First-principles data

r2SCAN+rVV10 run on Cl6CsLiTi in No. 149 finished: average volume per atom = 29.8 Å³/atom
r²SCAN run on N2OZr2 in No. 62 finished: average volume per atom = 11.3 Å³/atom